Calculated properties

1. Mg2O5Zn3 (R3m), O-site F (F_O) (site 1 of 5), 20% F doping: WC calculated largest gap near E_F 0.206 eV, calculated energy gap between occupied and unoccupied states 0.000 eV [expt.: Zn0.6Mg0.4O (alloy, wurtzite, P63mc): optical gap = 4.35 eV (film, 298 K, approximate, excitonic absorption edge, barrier layers, optical transmittance)]
2. YInN2 (P4/nmm), (100) surface, 3.4 Å film: GGA-PBE ionization potential 4.07 eV
3. zinc-blende GaAs (F-43m), (110) surface, 18.3 Å film: HSE06@PBE ionization potential 5.25 eV [expt.: ionisation energy = 5.48 eV (single crystal, (110) face, 1x1 surface)]
4. KCl, (110) film, about 9 Å thick, with Rb for the outermost K: GGA-PBEsol ⟨d_NN⟩ 3.090 Å, thickness d from the bottommost to the topmost atom 6.694 Å, shortest interatomic distance between a substituted site and the remainder of the film 3.109 Å
5. α-V2O5 (Pmmn), sheet, 2 layers: PBE+D3(BJ) (remark: doubtful) harmonic mean of the directional hole effective masses 4.755 m_e
6. hafnium tetrachloride (P2/c): PBE+D3(BJ) direction-averaged optical dielectric constant 3.242, mean long-wavelength refractive index 1.800
7. CoCuP2Y (I-4m2), (100) slab, t_film = 5.8 Å: GGA-PBEsol WF 4.29 eV
8. griceite (lithium fluoride): r²SCAN calculated largest gap near E_F 10.33 eV, calculated energy gap between occupied and unoccupied states 10.33 eV [expt.: band gap = 13.7 eV (rock salt, mostly low-temperature values)]